Simulation summary

When tetragonal WCrB2 (space group #109) is calculated with MS1 (remark: doubtful: it includes the strain energy of another functional's geometry), the formation energy from the elements is -0.30 eV/atom.

We ran HSE06 on NbPd2 (space group I4/mmm) (remark: doubtful: it includes the strain energy of another functional's geometry) and found that its formation energy from the elements is -0.52 eV/atom.

When Cr4CoIr3C2 (space group Cm) is calculated with PBEsol, the formation energy from the elements is -0.14 eV/atom.

We ran r²SCAN on MgSc3S (space group Pm-3m) and found that its formation energy from the elements is -0.82 eV/atom.

We ran PBEsol on BaPtZn (space group P-6m2) and found that its formation energy from the elements is -0.60 eV/atom.

We ran MACE-MPA-0 (machine-learned potential) on monoclinic SrH2PbO2Br2 (space group #8) and found that its formation energy from the elements is -1.70 eV/atom.

When tetragonal Ta4Pt5 (space group #139) is calculated with r²SCAN, the formation energy from the elements is -0.55 eV/atom.

We ran r²SCAN on orthorhombic In2BPAs2 (space group #44) and found that its formation energy from the elements is 0.00 eV/atom.

We ran PBEsol on rhombohedral CdSnO3 (cadmium metastannate) (space group #161) and found that its formation energy from the elements is -1.48 eV/atom.

When monoclinic In7GaAl2P6As4 (space group #5) is calculated with PBEsol (remark: doubtful: it relaxed to a cell whose proportions differ from the given one's by over 8%), the formation energy from the elements is -0.26 eV/atom.

When trigonal Ni2Ga2Al (space group #164) is calculated with MACE-MPA-0 (machine-learned potential), the formation energy from the elements is -0.47 eV/atom.

When monoclinic NbWTe4 (space group #8) is calculated with rev-vdW-DF2, the formation energy from the elements is -0.24 eV/atom.

When triclinic KInIBr2 (space group #1) is calculated with LDA (remark: doubtful: it includes the strain energy of another functional's geometry), the formation energy from the elements is -1.28 eV/atom.

When rhombohedral In8GaSn6 (space group #148) is calculated with HSE06 (remark: doubtful: it includes the strain energy of another functional's geometry), the formation energy from the elements is 0.10 eV/atom.

We ran r²SCAN on tetragonal Ti4NbGa3 (space group #140) and found that its formation energy from the elements is -0.49 eV/atom.

We ran r²SCAN on monoclinic SrN (strontium mononitride) (space group #12) and found that its formation energy from the elements is -0.65 eV/atom.

We ran PET-MAD-S 1.6 (machine-learned potential) on LaPdGa2Si (space group Imm2) and found that its formation energy from the elements is -0.77 eV/atom.

When tetragonal Y2Pd2Al (space group #127) is calculated with r²SCAN+SOC (remark: doubtful: it includes the strain energy of another functional's geometry), the formation energy from the elements is -0.86 eV/atom.

When orthorhombic Hf2ZrIrN (space group #63) is calculated with HSE06 (remark: doubtful: it includes the strain energy of another functional's geometry), the formation energy from the elements is -1.29 eV/atom.

We ran r²SCAN on tetragonal TiNb2Cu12 (space group #87) and found that its formation energy from the elements is 0.05 eV/atom.

We ran r²SCAN on tetragonal La2Ni2Ag (space group #127) and found that its formation energy from the elements is -0.27 eV/atom.

We ran PBEsol on rhombohedral Sc4Pd2NiZn (space group #166) and found that its formation energy from the elements is -0.65 eV/atom.

We ran vdW-DF2 on orthorhombic KTl2F7 (space group #65) (remark: doubtful: it includes the strain energy of another functional's geometry) and found that its formation energy from the elements is -2.14 eV/atom.

We ran LDA on a nanosheet of rhombohedral HfZr2S3Se3 (space group #146) (1 layer) (remark: doubtful: it includes the strain energy of another functional's geometry) and found that its formation energy from the elements is -1.53 eV/atom.